DFT results

We ran r2SCAN on Bi4MgNb2O12 (Fmm2, no. 42) (remark: without LO-TO splitting) and found that its top optical phonon is 800 cm⁻¹.
When PI3 (P63, no. 173) is calculated with r2SCAN+rVV10 (remark: without LO-TO splitting), the top optical phonon is 302 cm⁻¹.
When LuTiNbO6 (P3, no. 143) is calculated with HSE06 (remark: without LO-TO splitting), the top optical phonon is 773 cm⁻¹.
When NaAlB2O5 (P1, no. 1) is calculated with r2SCAN+rVV10 (remark: without LO-TO splitting), the top optical phonon is 1420 cm⁻¹.
We ran HSE06 on Rb2NaY(BO3)2 (P-3m1, no. 164) (remark: without LO-TO splitting) and found that its top optical phonon is 1200 cm⁻¹.
When LiPF6 (R-3, no. 148) is calculated with r2SCAN+rVV10 (remark: without LO-TO splitting), the top optical phonon is 814 cm⁻¹.
We ran r2SCAN on Ba2CaBr6 (Immm, no. 71) (remark: without LO-TO splitting) and found that its top optical phonon is 132 cm⁻¹.
We ran r2SCAN+rVV10 on BaLa2Se4 (I-42d, no. 122) (remark: without LO-TO splitting) and found that its top optical phonon is 174 cm⁻¹.
We ran HSE06 on MgBe2As2 (P-3m1, no. 164) (remark: without LO-TO splitting) and found that its top optical phonon is 486 cm⁻¹.
When SrCa2(O2)3 (C2, no. 5) is calculated with r2SCAN (remark: without LO-TO splitting), the top optical phonon is 897 cm⁻¹.
We ran r2SCAN+rVV10 on baddeleyite-type TiO2 (remark: without LO-TO splitting) and found that its top optical phonon is 801 cm⁻¹. Experimentally, TiO2 (rutile, P42/mnm) has a highest zone-centre phonon of 826 cm⁻¹ (single crystal, B2g mode).
When Li7TaO6 (R3, no. 146) is calculated with r2SCAN (remark: without LO-TO splitting), the top optical phonon is 757 cm⁻¹.
When chalcopyrite AgAlS2 (I-42d) is calculated with r2SCAN (remark: without LO-TO splitting), the top optical phonon is 441 cm⁻¹.
We ran r2SCAN on SrScHO2 (P4/mmm, no. 123) (remark: without LO-TO splitting) and found that its top optical phonon is 1734 cm⁻¹.
We ran r2SCAN+rVV10 on Be2GeF6 (C2, no. 5) (remark: without LO-TO splitting) and found that its top optical phonon is 889 cm⁻¹.
When Na2CaMgF6 (P21/c, no. 14) is calculated with r2SCAN (remark: without LO-TO splitting), the top optical phonon is 472 cm⁻¹.
We ran r2SCAN+rVV10 on RbTlSb2Te4 (R-3m, no. 166) (remark: without LO-TO splitting) and found that its top optical phonon is 164 cm⁻¹.
When NaTlSe2 (I41/amd, no. 141) is calculated with r2SCAN (remark: without LO-TO splitting), the top optical phonon is 208 cm⁻¹.
When KPb3SbTe5 (C2/m, no. 12) is calculated with r2SCAN+rVV10 (remark: without LO-TO splitting), the top optical phonon is 154 cm⁻¹.
When Cu2BeHfTe4 (P-42m, no. 111) is calculated with r2SCAN (remark: without LO-TO splitting), the top optical phonon is 409 cm⁻¹.
We ran r2SCAN+rVV10 on ZnThN2 (R-3m, no. 166) (remark: without LO-TO splitting) and found that its top optical phonon is 748 cm⁻¹.
When BeP2O6 (I41/a, no. 88) is calculated with r2SCAN+rVV10 (remark: without LO-TO splitting), the top optical phonon is 1389 cm⁻¹.
We ran HSE06 on Rb3Hg4Ge3F19 (C2/m) (remark: without LO-TO splitting) and found that its top optical phonon is 682 cm⁻¹.
We ran r2SCAN+rVV10 on Ba2SrI6 (I4/mmm, no. 139) (remark: without LO-TO splitting) and found that its top optical phonon is 118 cm⁻¹.
When CsNaHfF6 (F-43m) is calculated with r2SCAN+rVV10 (remark: without LO-TO splitting), the top optical phonon is 589 cm⁻¹.
We ran r2SCAN on matlockite (PbClF) (P4/nmm, no. 129) (remark: without LO-TO splitting) and found that its top optical phonon is 293 cm⁻¹.
We ran r2SCAN on RbCdF3 (R-3, no. 148) (remark: without LO-TO splitting) and found that its top optical phonon is 389 cm⁻¹.
We ran r2SCAN on LiAlF4 (C2/c, no. 15) (remark: without LO-TO splitting) and found that its top optical phonon is 694 cm⁻¹.
When Ca2ScAsO6 (R-3, no. 148) is calculated with HSE06 (remark: without LO-TO splitting), the top optical phonon is 821 cm⁻¹.
We ran r2SCAN+rVV10 on CdSc2Se4 (Fd-3m) (remark: without LO-TO splitting) and found that its top optical phonon is 303 cm⁻¹.
We ran r2SCAN+rVV10 on Cs2Bi2GeTe5 (R3m, no. 160) (remark: without LO-TO splitting) and found that its top optical phonon is 155 cm⁻¹.
We ran r2SCAN on Cs2MgSiO4 (I-4, no. 82) (remark: without LO-TO splitting) and found that its top optical phonon is 929 cm⁻¹.